With r2SCAN on HSE06 geometries, we obtain for a nearest-neighbor Cu(Zn)–Na(Zn) pair in B4 ZnO (charge 0, spin 1, about Cs symmetry, nucleus: Zn with 4 O at 1.96 to 1.97 Å, 3.25 Å from the atom with the most spin, mean of 2 alike) (remark: the isotropic part lacks core polarization) an isotropic hyperfine coupling constant of ⁶⁷Zn of -4.44 MHz and a ⁶⁷Zn anisotropic hyperfine constant b (A∥ = a + 2b) of 0.65 MHz.